{"compound": "methyl-functionalized amorphous SiO2 (model of SiOCH) with 2.8 Si-CH3/nm² and 1.4 OH/nm²", "system": "reaction O-H* + Ru(dmpd)2 → O-Ru(dmpd)* + Hdmpd (Ru(dmpd)2 = bis(2,4-dimethylpentadienyl)ruthenium) at a full inhibitor layer of bis(dimethylamino)dimethylsilane (bound by SiMe2(NMe2)2 + H* → SiC4H12N* + C2H7N; 0.7 per nm²), supercell area of 1.45 nm²", "method": "r2SCAN+rVV10", "remark": "not checked against measurements; one patch of a glass that a learned potential made; the slab may have a lower form", "ΔE_rxn (separated reactants → adsorbed products) [eV]": 1.76, "ΔE, separated reactants → separated products [eV]": 1.48}
{"compound": "the reaction OC(O)CFO* → OC(O)CO* + F* on Cu(111)", "method": "harmonic transition-state theory on RPBE//rev-vdW-DF2", "log10(k_1/s⁻¹), forward step, T = 200 °C": -3.2, "log10(k_1/s⁻¹), forward step, T = 300 °C": -0.5, "log10(k_1/s⁻¹), forward step, T = 400 °C": 1.5, "log10(k_rev/s⁻¹) at 300 °C, per site at unit coverages": 7.9}
{"compound": "Si", "system": "vanadium interstitial defect, charge +2, spin 3/2, about Td symmetry, nucleus: Si with 4 Si at 2.34 to 2.42 Å and 1 V at 2.48 Å, 2.48 Å from the atom with the most spin, mean of 4 alike", "method": "PBEsol on HSE06 geometries", "remark": "the isotropic part lacks core polarization", "²⁹Si isotropic hyperfine coupling constant [MHz]": 6.47, "²⁹Si anisotropic hyperfine parameter b (with A∥ = a + 2b) [MHz]": 0.05}
{"compound": "CH3CH2CH2CH* on Al/Sc-terminated Al3Sc(111)", "method": "rev-vdW-DF2", "adsorbate net charge from Bader charge analysis [e]": -1.36, "work-function difference between the surface with and without the adsorbate, one adsorbate per 1.16 nm² [eV]": -0.40, "upper end of the adsorbate's harmonic vibrational spectrum [cm⁻¹]": 3012}
{"compound": "elementary step CH2CHCCH2* + * → CH2CCHCH* + H* on Ir(111)", "method": "harmonic transition-state theory on optB88-vdW//rev-vdW-DF2", "remark": "the same calculation in rev-vdW-DF2 missed its lab check on barriers", "log10(k_1/s⁻¹), forward step, T = 200 °C": 6.4, "log10(k_1/s⁻¹), forward step, T = 300 °C": 7.5, "log10(k_1/s⁻¹), forward step, T = 400 °C": 8.3, "log10(k_rev/s⁻¹) at 300 °C, per site at unit coverages": 7.3}
{"compound": "α-Al2O3 (0001) (hydroxylated, bridging OH: 15.3 nm⁻²)", "system": "Hf atom (in Cl3Hf; bonded to 3 Cl, and to 3 O of the surface) of the adsorbed product of the step O-H* + HfCl4 → O-HfCl3* + HCl, coverage = 0.73/nm2", "method": "PBEsol ΔSCF on r2SCAN+rVV10 geometries", "remark": "not checked against measurements; the product may have lower forms; less sure for a transition metal in a compound", "Hf 4f7/2 CLS relative to Hf coordinated to 4 Cl in an isolated HfCl4 molecule [eV]": -3.22}
{"compound": "antipolar orthorhombic (Pbca) ZrO2 with Y on 12.5% of the cation sites and Mo on 6.25% of the cation sites", "system": "stress-free, one quasi-random Zr26Y4Mo2O64 cell", "method": "r2SCAN meta-GGA", "remark": "not checked against measurements", "smallest pseudocubic lattice constant [Å]": 5.080, "intermediate axis length of the pseudocubic unit cell [Å]": 5.123, "longest pseudocubic axis [Å]": 5.290}
{"compound": "gaseous SiH⁻", "system": "triplet, anion of: silylidyne radical", "method": "ωB97X-D3(BJ)", "d(Si–H) [Å]": 1.552}
{"compound": "amorphous Si3N4 with 4.3 NH2 and 4.3 NH per nm²", "system": "(cyclopentadienyl)tris(dimethylamido)hafnium adsorbed on a full inhibitor layer of hexafluoroacetylacetone (enol) (bound by Hhfac + NH2* → C5HO2F6* + NH3; 1.7 per nm²), less one molecule per cell,, 1.16 nm² cell", "method": "transition-state theory on r2SCAN+rVV10", "remark": "not checked against measurements; one patch of a glass that a learned potential made; the slab has a lower form; with estimated vibrations", "Arrhenius E_des for intact molecular desorption at 250 °C [eV]": 1.05, "log10 of the prefactor of molecular desorption in s⁻¹ at 250 °C": 19.1, "log10 of the rate constant for non-dissociative desorption in s⁻¹ at 150 °C": 6.6, "log10 of the rate constant for non-dissociative desorption in s⁻¹ at 250 °C": 9.0, "log10 of the rate constant for non-dissociative desorption in s⁻¹ at 350 °C": 10.6}
{"compound": "InAl7N8", "space_group": "Cm", "system": "antimony replacing indium, alloy with ordered site occupancies", "method": "r2SCAN meta-GGA", "antimony Bader net charge at a total defect charge of +2 [e]": 2.36, "antimony Bader net charge at a total defect charge of +1 [e]": 1.85, "antimony Bader net charge at a total defect charge of 0 [e]": 1.47}
{"compound": "gaseous SbH2(NHMe)", "system": "name: dihydrido(methylamido)antimony", "method": "PBE0-D3(BJ)//ωB97X-D3(BJ)", "remark": "not checked against measurements; the ion is at best metastable", "EA_adiab [eV]": -0.25, "anion vertical electron detachment energy (VEDE) [eV]": 0.76}
{"compound": "the reaction SiCl2N(C(CH3)(NCH(CH3)2))(CH(CH3)2)* → SiClN(C(CH3)(NCH(CH3)2))(CH(CH3)2)* + Cl* on Ni-terminated δ-Ni2Si(100) (axes b < a < c)", "method": "harmonic transition-state theory on RPBE//rev-vdW-DF2", "remark": "the barrier may be too low, as DFT didn't follow the whole path", "log10(k_1/s⁻¹), forward step, T = 200 °C": 10.6, "log10(k_1/s⁻¹), forward step, T = 300 °C": 11.0, "log10(k_1/s⁻¹), forward step, T = 400 °C": 11.3, "log10(k_rev/s⁻¹) at 300 °C, per site at unit coverages": 6.4}
{"compound": "bixbyite In2O3", "space_group": "Ia-3", "system": "C on O's site next to F on O's site, in its lowest form at each charge", "method": "r2SCAN meta-GGA", "remark": "not checked against measurements", "algebraically smallest eigenvalue of P_ij, the elastic dipole tensor, in the +1 charge state with E_F at the valence-band edge (positive if the crystal expands) [eV]": -0.1, "median eigenvalue of P_ij for q = +1 and E_F = E_v (positive = lattice expansion) [eV]": 5.8, "highest principal component of the elastic dipole tensor, P_max (charge state +1, Fermi level at the valence band maximum, positive for expansion of the host) [eV]": 17.4}
{"compound": "bare CoSi2(111), ending in a Si-Co-Si trilayer", "system": "C atom (bonded to 3 C and Pt) of intact adsorbed Pt(MeCp)Me3, coverage 0.91 per nm²", "method": "r2SCAN+rVV10", "C-C bond length (min) [Å]": 1.40, "d_max(C–C) [Å]": 1.49, "interatomic distance between bonded C and Pt atoms [Å]": 2.36, "height h above the top non-H atom of the adsorbate-free slab [Å]": 3.1}
{"compound": "In2O3 (Ia-3) doped on In sites at an atomic ratio Sn/(Sn + In) = 6.25% (1.9×10²¹ cm⁻³)", "system": "dopants: neutral and periodic, site neighbors: 6 O, lattice: undoped r2SCAN, site symmetry: -3, SOC: off", "method": "r2SCAN meta-GGA", "remark": "not checked against measurements; another form is close in energy, and other methods may prefer it", "free electrons per dopant": 1}
{"compound": "reaction Ru(acac)2(CO)2(g) + 3 O2(g) → Ru(s) + 12 CO(g) + 7 H2(g)", "system": "acac: acetylacetonate", "method": "r2SCAN+rVV10//rev-vdW-DF2", "remark": "this method missed its lab check, putting depositions too far uphill", "reaction energy without zero-point or thermal corrections [eV]": 5.74, "Gibbs free energy change at 200 °C for gaseous reactants and products each at 1 bar [eV]": -6.64, "Gibbs free energy change at 300 °C for gaseous reactants and products each at 1 bar [eV]": -8.79, "Gibbs free energy change at 400 °C for gaseous reactants and products each at 1 bar [eV]": -10.94}